* non-crystalline WO₃, reaction W-O + H2O → W-OH + H-O of one molecule with one W-O bond, after reaction at a typical 1.83 Å bond between the W under attack (6 O neighbors) and the leaving O (2 W neighbors, bond angle 112°): r2SCAN+rVV10 (remark: a learned potential made the glass; its cells are open ones, with large voids; the attacked bond doesn't fully break) Bader charge on the attacked W atom 2.99 e, net atomic charge of the leaving O from Bader analysis -1.25 e, Bader charge on the O atom of the molecule -1.14 e, Bader effective charge of the H atom that undergoes transfer 0.67 e